Computed values

Ni (nickel) (Fm-3m), unsupported (111) film with a thickness of 1.4 nm, made, 7 atomic layers thick, [10-1] transport direction, T = 300 K by r2SCAN on rescaled PBEsol geometries (remark: not checked against measurements) -> ballistic conductance per width (Fermi level shifted by -0.2 eV) 26.0 G₀/nm, ballistic conductance per width (Fermi level shifted by -0.1 eV) 26.6 G₀/nm, ballistic conductance per width (Fermi level shifted by +0.1 eV) 27.8 G₀/nm, ballistic conductance per width (Fermi level shifted by +0.2 eV) 27.9 G₀/nm
parallel bilayer GaSe sliding from the AbbA BccB to the AbbA CaaC configuration, -2% in-plane biaxial strain, sites labeled bottom to top, uppercase for anions and lowercase for cations by optB86b-vdW (remark: not checked against measurements; sensitive to the choice of valence shells) -> interlayer binding energy 18.84 meV/Å², sliding barrier 13.05 meV per unit cell, sliding barrier per area 1.102 meV/Å², peak interlayer shear stress 259 MPa
dicobalt hexacarbonyl tert-butylacetylene adsorbed on bare Si(100), with buckled dimers (p(2×2)), coverage 0.42 per nm², intact by r2SCAN+rVV10 (remark: partly dissociated, with a bond stretched by over 18%) -> deformation energy of the adsorbate 5.21 eV
α-Al2O3 (R-3c), interstitial Ru, charge +1, spin 1/2, about Ci symmetry, nucleus: Ru with 6 O at 2.08 to 2.23 Å and 2 Al at 2.23 to 2.24 Å, part of the defect and with the most spin by r2SCAN on HSE06 geometries -> net spin on the atom (in its Voronoi cell) 0.759 electrons